Calculated properties

When the (110) surface plane of YbHg (Pm3̄m, no. 221) (thickness t = 13.0 Å) is calculated with HSE06 hybrid DFT, the work function is 3.27 eV.
We ran r²SCAN+SOC on In₂BSb₃ (I4̄m2, no. 119) and found that its density of states within about 0.4 eV of the Fermi level is 0.126 states/eV per atom.
When BaMn2As2O (P4/mmm) is calculated with GGA-PBEsol, the density of states within about 0.4 eV of the Fermi level is 0.608 states/eV per atom and the largest spin moment on one atom is 3.040 μB.
We ran r2SCAN meta-GGA on the (110) surface plane of Ca₂LaY (P4mm, no. 99) (thickness t = 7.9 Å) and found that its work function is 2.80 eV.